Calculated properties

Formula & Space group & Functional & Result \\
\hline
KSnO$_2$ & P-1 & r2SCAN+rVV10, averaged at 300 K & direction-averaged hole mass 2.20 m0 \\
petzite (Ag3AuTe2) & - & r2SCAN+rVV10 & shear modulus μ 13 GPa; Young's modulus 36 GPa \\
Cd2GeS4 & I-42m & TASK & theoretical TASK lowest direct band gap minus fundamental band gap 0.15 eV \\
CaRu$_2$SiC & Cmcm & DFT (r2SCAN) & shear modulus μ 62 GPa; Young's modulus 166 GPa \\